DFT results

## Y6WO12 (space group R-3)
DFT (r2SCAN) results
calculated min. direct gap: 3.560 eV

## Ge4Si3C (space group Pm), -3.6% biaxial strain in the (100) plane
hybrid DFT (HSE06) results
calculated Eg: 0.00 eV